First-principles data

DFT-LDA gives a bilayer of α-In2Se3 (fourfold side down) in AbBcA BaAcB stacking (sites lettered from the bottom, anions in capitals) (remark: not checked against measurements; rough, as the gap is nearly or fully closed; a layer's own planes slip at some shifts, so it may keep its form only by symmetry) a VB edge position relative to E_vac on the upper side of -6.486 eV and a conduction-band minimum (CBM) measured from the upper-surface vacuum level of -6.565 eV.
r2SCAN+rVV10//rev-vdW-DF2 gives Al₃Sc(111), Al/Sc-terminated: CO* → C* + O* (remark: the same calculation in rev-vdW-DF2 missed its lab check; no saddle, as the path falls straight to the products) a peak energy of the proposed reaction pathway with respect to the adsorbed reactant of 0.33 eV and an E_max of the proposed path vs. gas-phase reactant of -0.82 eV.
rev-vdW-DF2 gives an ordered monolayer of the thiol C10H5F17S (R-SH → RS* + ½ H2, R = 1H,1H,2H,2H-perfluorodecyl) on pristine Ru(0001) (molecular coverage 2.27 nm⁻², 1 per periodic cell) (remark: this kind of calculation missed its lab check) a height of the monolayer's topmost atom above that of the uncoated surface, excluding hydrogen atoms of 10.7 angstrom.
ωB97M-V//ωB97X-D3(BJ) predicts that the gas-phase dissociative ionization e⁻ + SnH(OMe)2 → SnH(OMe) + OCH3⁺ (rearranged) + 2 e⁻ (remark: not checked against measurements) has a thermochemical threshold E_th(0 K) of 8.88 eV.